{"formula": "N vacancy close to the GaN(0001)/Al₂O₃ interface", "case": "1.5 Å into GaN from interface 1, Ga-polarity (0001) face of GaN touching Al₂O₃, 4 bonds to Ga", "xc": "r²SCAN", "remark": "one site in one model; a metastable level in HSE06; the defect moves or rebonds away from this site; includes a wider rearrangement of the stack; not converged with the cell's size; the same calculation in HSE06 missed its lab check", "(+3/+2) charge transition level above the VBM of GaN [eV]": 1.34}
{"formula": "Si dangling bond back-bonded to three N atoms near the interface of Si₃N₄ on the polar faces of GaN", "case": "5.1 Å into amorphous Si₃N₄ from interface 2 (N face, (0001̄), of GaN)", "xc": "HISS", "remark": "one site in one model; the glass itself may hold the carrier; the same calculation in HSE06 missed its lab check", "(0/-1) charge transition level above the VBM of GaN [eV]": 3.48}